Computed values

a-Ga-Zn-O (cation ratio Ga:Zn = 1:1), Ga atom (bonded to 6 O; 3.93 Å from the defect) at an O vacancy with one H 2.5 Å away (charge -1; as H on metal; the missing O was bonded to 1 Ga and 2 Zn; the metals nearest to the vacant site are Ga at 1.6 Å, Zn at 1.7 Å, Zn at 2.2 Å, Ga at 2.9 Å and Ga at 3.3 Å) by DFT (r2SCAN) (remark: such values missed their lab check; a learned potential made the glass; metals trap two of the electrons) => ⁷¹Ga NMR quadrupolar coupling parameter C_Q 14.3 MHz, electric field gradient asymmetry parameter 0.76
P (Cmce), black-phosphorus-type structure, axes a < c < b, in tension along [100], other stresses relaxed by r2SCAN+rVV10 => deformation energy ΔE at 15% strain in tension 143.1 meV per atom, deformation energy ΔE at 17.5% strain in tension 183.2 meV per atom, deformation energy ΔE at 20% strain in tension 227.4 meV per atom
bare rutile TiO2(110), ordered monolayer of the carboxylic acid C7HF5O2 (R-COOH → RCOO* + H*, R = pentafluorophenyl, H* on a surface anion), molecular coverage 2.61 nm⁻², 1 per periodic cell by r2SCAN+rVV10 on rev-vdW-DF2 geometries (remark: this kind of calculation missed its lab check; sensitive to the slab's thickness; such changes were mostly too negative) => Φ_coated − Φ_uncoated (step in E_vac at zero band bending) -0.70 eV
bare C54-TiSi2(001), C atom (in C3H9Si; bonded to 3 H and Si; one of 2 alike) of reacted SiMe3F (split into C3H9Si (on Si and Ti) and F (on Ti)), coverage 0.64 per nm² by RPBE ΔSCF on r2SCAN+rVV10 geometries (remark: its lab check passed, but had no case like this; the thin slab distorts; the surface is metastable, as it has a lower form; other products may be lower) => binding energy of the C 1s photoemission line (zero at the Fermi level, calibrated using one measured line) 284.44 eV
gas-phase reaction Ga(C5Me5) → Ga + C5Me5 by PBE0-D3(BJ) (remark: not checked against measurements) => reaction entropy change at 298 K, 1 bar 140 J/(mol K)
β-Si3N4(0001) with surface densities of 6.0 nm⁻² for NH2 and 6.0 nm⁻² for NH, band of the Si-N stretch of NH2 bonded to Si (mixed with the motion of the slab's own bonds; 4 modes per cell) at the reacting site before the step N-H* + Hf(MeCp)2Me(OMe) → N-Hf(MeCp)2(OMe)* + CH4, 1.5 nm² supercell by rev-vdW-DF2 (remark: such values missed their lab check in r2SCAN+rVV10) => intensity-weighted band centre (harmonic) 810 1/cm
*CHC(O)CCHO → *CC(O)CCHO + *H over Ir(100) by RPBE//rev-vdW-DF2 (remark: not checked against measurements) => surface reaction energy ΔE, each adsorbate in its own cell 0.34 eV
AsGa, Pt_i, charge q = 0, n_def = 1×10²⁰ cm⁻³ by HSE06 (partly with r2SCAN force constants) + T-matrix and Boltzmann transport (remark: the same calculation in r2SCAN missed its lab check; rough, as an atom is too loosely held to be harmonic) => κ_lat at 300 K with boundary scattering (L = 20 nm) 5.21 W/m-K, κ_lat at 300 K with boundary scattering (L = 100 nm) 9.19 W/m-K, κ_lat at 300 K with boundary scattering (L = 1000 nm) 13.3 W/m-K
rhombohedral BaO3Ti (No. 160), Zr_Ba by DFT (r2SCAN) (remark: the spin is unsure) => number of unpaired electrons (q = +2) 0.0, number of unpaired electrons (q = +1) 1
one hydrogen atom on suspended monolayer 1H-WSe2 with a single top-side selenium vacancy, at the transition state for permeation by rev-vdW-DF2 on r2SCAN+rVV10 geometries (remark: the highest hop lies on one face, not in the crossing) => M_tot (spin) 1 Bohr magnetons
reaction Al(CH3CH(CH2)CH3)(dmap)* → Al(dmap)* + CH3CH(CH2)CH3* on Al/Cu-terminated η2-CuAl(001) (axes b < c < a), dmap: 1-dimethylamino-2-propoxide by rev-vdW-DF2 (remark: this method puts whole depositions too far uphill) => surface reaction energy ΔE, each adsorbate in its own cell -0.09 eV
SiHCl2CH3 + HCl → SiHCl3 + CH4 (gas-phase protonolysis) by ωB97X-D3(BJ) => new Si–Cl bond length in the first product 2.03 Å, MBO of the newly formed Si–Cl bond in product 1 1.22, partial atomic charge (Hirshfeld) on Si in product 1 0.35 e, length of the new hydrogen–carbon bond in the second reaction product 1.10 Å, Mayer bond order (MBO) of the newly formed H–C bond in the second product 1.00
otherwise H-terminated Si(111), band of the Si-Si stretch of SiH bonded to two Cl and Si (mixed with the symmetric Si-Cl stretch of Cl bonded to Si; motion of the slab's own bonds; one mode per cell) at the reacting site after the step SiH2Cl2(g) → SiHCl2* + H* (at two neighbouring top atoms (bare Si and bare Si)), 1.2 nm² supercell by DFT (PBEsol) (remark: not checked against measurements; the product may have lower forms; less sure, as it couples to atoms that were held) => IR intensity per cell from the dynamic dipole normal to the surface 2.0 km/mol
α-Al2O3 (No. 167), H_i–F_O center, spin magnetic moments of 1 and 0 μB in charge states -1 and -2, respectively, metastable in charge state -1 by DFT (r2SCAN) (remark: one charge is never the lowest (negative U); it has rearranged away from the named sites; this method missed its lab check) => (-/2-) thermodynamic transition level above the valence band edge 6.45 eV, (-/2-) thermodynamic transition level below the conduction band edge 0.70 eV
Cu (No. 225), random distribution of Sb on the Cu sublattice, 12.0 defects per 100 lattice sites by DFT (PBEsol) (remark: the lattice partly rebuilt itself on relaxing; a cell changed shape, which a film might not allow) => typical Sb–Sb nearest-neighbor distance 3.10 Å, typical distance d(Sb–Cu) to the closest Cu atom 2.57 Å, typical Cu–Cu nearest-neighbor distance 2.48 Å
InP (F-43m) with Pb on 6.25% of the In sites (1.2×10²¹ cm⁻³), periodic array of neutral dopants, at the undoped r2SCAN+rVV10 lattice, no spin-orbit coupling by TASK on r2SCAN geometries (remark: not checked against measurements; its carriers are neither clearly free nor bound; the conduction band edge is ill-defined) => doping-induced energy shift of the lowest sublevel of the split minority-spin conduction band minimum -0.573 eV, share of the minority-spin CBM spectral weight carried by the lowest split level 52 %, shift of the second-lowest minority-spin CBM-derived level upon doping 0.360 eV, spectral weight of the second-lowest-energy component of the split conduction band minimum in the minority-spin channel 46 %
the Wulff shape of monoclinic (P21/c) Hf0.5Zr0.5O2, with water at a chemical potential of -1.0 eV from a free molecule's energy at 0 K, built from the faces (-101), (-111), (001), (010), (011), (100), (101), (110), (111) by r2SCAN+rVV10 (remark: not checked against measurements) => A_(111)/A_tot 12 %, A_(001)/A_tot 8 %
bare (111)-oriented rhodium surface, ordered monolayer of the phosphonic acid C10H6F17O3P (R-PO(OH)2 → RPO3H* + ½ H2, R = 1H,1H,2H,2H-perfluorodecyl), molecular coverage 2.3 nm⁻², 1 per periodic cell by rev-vdW-DF2 => no. of gauche bonds in tails 0 per cell, average number of bonds anchoring the adsorbate to the surface 2 per molecule, mean bonding distance between oxygen in the molecule and rhodium in the surface 2.10 Å
p(2×2) buckled-dimer reconstruction of clean Ge(100), band of the Ge-N stretch of N bonded to two C and Ge (one mode per cell) at the reacting site after the step Hf(NMe2)4 → Hf(NMe2)3* + NMe2*, 1.3 nm² supercell by rev-vdW-DF2 (remark: the product may have lower forms) => harmonic frequency ω 522 1/cm
a-In-Zn-O (cation ratio In:Zn = 1:5), O atom (bonded to 1 In and 2 Zn at 1.89 to 2.07 Å), quenched structure 4, no defects by HSE06 on r2SCAN geometries (remark: such values missed their lab check; a learned potential made the glass; the sign means little, as η is near 1) => nuclear quadrupole coupling constant C_Q of ¹⁷O 3.43 MHz
Si-Si + 2F complex at a regular bond near the Si4O5N2/Si(001) interface, 0.1 Å from interface 2 on the amorphous Si4O5N2 side by DFT (r2SCAN) (remark: one site in one model; a lower state of another sort isn't counted; not checked against measurements) => total binding energy with respect to 2 isolated F atoms (positive = stable), with the charge state held at 0 8.96 eV, binding energy relative to 2 free F atoms (positive if bound), Fermi level at the VBM of Si 8.96 eV, binding energy w.r.t. 2 gas-phase F atoms (positive when bound), mid-gap Fermi level of Si 8.96 eV, binding energy of 2 F atoms with respect to free atoms, positive for bound, Fermi level at the Si conduction-band edge 8.96 eV
a-SnZnO_x (Sn:Zn = 2:1) by DFT (r2SCAN) (remark: a learned potential made the glass; this method missed its lab check) => density 6.33 g/cm³
amorphous Ga2O3, O atom (of a hydroxyl; neighbours Ga at 1.87 Å (which has 4 O), Ga at 2.22 Å (5 O); H at 0.969 Å; 0.97 Å from the defect) at interstitial H (charge +1; as a hydroxyl; nearest metals Ga at 2.4 Å, Ga at 2.7 Å, Ga at 3.1 Å, Ga at 3.3 Å and Ga at 3.3 Å) by DFT (r2SCAN) (remark: not checked against measurements; a learned potential made the glass; without the cell's charged background, about 0.2 eV higher per unit of positive charge; with the core hole its sign may differ) => ΔE_B(O 1s, initial state) with respect to the pristine-film O average 0.89 eV, ΔE_B(O 1s, initial state) with respect to the same site in the defect-free cell 1.03 eV
CHCHCHCHCH on Al-terminated NiAl(100) by rev-vdW-DF2 (remark: this method missed its lab check) => formation energy w.r.t. CH4(g) + H2(g) 3.85 eV